DFT results

formula, space group, functional, remark, result
monoclinic HfTiN₂Cl₂, "P2₁/m, #11", HSE06, -, theoretical least direct gap 2.20 eV
cubic CaLu₂O₄, "Fd3̄m, #227", r2SCANh, -, theoretical band gap 5.18 eV
hexagonal BaMgF₄, "P6̄2m, #189", r2SCAN, -, energy of formation -3.91 eV per atom
triclinic FeOCl₂, "P1, #1", r2SCAN+U, -, volume 22.3 Å³ per atom
orthorhombic LiYZrO₄, "Pbcm, #57", r2SCAN, -, volume 13.0 Å³ per atom
Sr3Fe2TiO9, P4/mmm, r2SCAN, -, density 5.46 g/cm³; energy above competing phases 6 meV/atom; cohesive energy 5.66 eV/atom; states at Fermi level 0.08 per eV per atom
tetragonal Cd₄CrTe₅, "I4̄, #82", PBE, -, energy of formation -0.31 eV per atom
tetragonal TaNbB₂O₈, "I4̄m2, #119", r2SCAN+rVV10, -, net moment 0.00 μB per atom
monoclinic SrLu₂HfO₆, "P2₁, #4", r2SCAN, -, energy of formation -3.65 eV per atom
orthorhombic AcSb₂, "Cmce, #64", r2SCAN+rVV10, -, volume 33.4 Å³ per atom
TlPrTe2, R-3m, r2SCAN, -, volume 37.3 Å³ per atom
vacancy-ordered double perovskite Cs₂TeBr₆, -, r2SCAN+rVV10, -, theoretical least direct gap 2.38 eV
monoclinic LiAgO₂, "C2/m, #12", HSE06, -, theoretical least direct gap 2.48 eV
elpasolite Cs₂NaYBr₆, -, HSE06, -, theoretical band gap 5.51 eV
monoclinic LiAuI₂, "C2/m, #12", r2SCAN+rVV10, -, energy of formation -0.61 eV per atom
orthorhombic TiOF, "Pna2₁, #33", r2SCAN+U, the magnetic order is undecided, largest atomic moment 0.71 μB; magnetisation 0.34 T; lead of parallel spins over the best other order 0.0 meV per magnetic atom